Computed values

Task: estimate the DFT (r2SCAN) result for Sc2Te in Pnma (at 300 K).
Answer: frequency at which the normalised accumulated lattice thermal conductivity reaches 50% 45 cm^-1 and frequency at which the normalised accumulated lattice thermal conductivity reaches 90% 97 cm^-1

Q: What does r2SCAN+rVV10 give for Cd3BeTe4 in I-42m, #121?
A: The average phonon frequency of the Cd atoms is 96 cm^-1, the average phonon frequency of the Be atoms is 402 cm^-1 and the average phonon frequency of the Te atoms is 110 cm^-1.